| Formula | System | Theory | Remark | Zn 2p core-level binding energy shift relative to the Zn average in the defect-free film [eV] |
|---|---|---|---|---|
| low-density non-crystalline InGaZnO₄ (mass density 5.24 g/cm³) | Zn atom (with a share of the trapped electrons; neighbours O at 1.95 and 2.27 Å; H at 1.75 Å; nearest metal Ga at 2.32 Å; 1.75 Å from the defect) at an O vacancy holding one H (charge -1; as H on metal; the missing O was bonded to 1 In and 2 Zn; nearest metals Zn at 1.9 Å, In at 2.4 Å, Zn at 2.8 Å, Ga at 3.2 Å and Ga at 3.4 Å) | LAK ΔSCF on r2SCAN geometries | not checked against measurements; a learned potential made the glass; metals trap two of the electrons, and in HSE06 such forms are almost never as stable as charge +1; without the cell's charged background, about 0.2 eV higher per unit of positive charge | 0.26 |